Simulation summary

| formula | symmetry | system | functional | remark | smallest-magnitude principal value of the ¹⁷O hyperfine tensor [MHz] | ¹⁷O A-tensor eigenvalue of intermediate magnitude [MHz] | principal component of A(¹⁷O) with the largest absolute value [MHz] | core-polarization contribution to the ¹⁷O isotropic hyperfine coupling constant [MHz] |
|---|---|---|---|---|---|---|---|---|
| HfO2 | Pca21 | Ti on Hf's site next to a vacancy of O, charge -2, spin 1, on the O site with 4 Hf at a mean 2.18 Å, about C1 symmetry, nucleus: O with 3 Hf at 2.03 to 2.13 Å, 3.18 Å from the atom with the most spin | HSE06 | the electron may be partly the host's own | -2.82 | -2.85 | -5.92 | 0.58 |
| monoclinic ZrO2 | P2_1/c | substitutional platinum impurity at the zirconium site, charge +2, spin 1, about C1 symmetry, nucleus: O with 1 Pt at 1.96 Å and 2 Zr at 2.36 to 2.42 Å, with the most spin | HSE06 | a lower, rearranged state exists | 28.3 | 32.0 | -144 | 50.8 |
| α-Al2O3 | R-3c | N on O's site next to Si on Al's site, charge +1, spin 1/2, about C1 symmetry, nucleus: O with 4 Al at 1.85 to 2.03 Å, 2.72 Å from the atom with the most spin | HSE06 | - | -5.44 | -5.47 | -25.0 | 5.03 |